Calculated properties

Formula, Space group, Case, Theory, Result
LaZnSi (110) surface, "I4₁md, tetragonal", 7.5 Å thick, DFT-r2SCAN, theoretical band-gap energy 0.00 eV
Cu₂ZnAl₂, "P2/c, monoclinic", "Ga_Zn defect, 1 of 6 replaced", r²SCAN+D3(BJ), average DOS within approximately ±0.4 eV of the Fermi level 0.210 states/eV per atom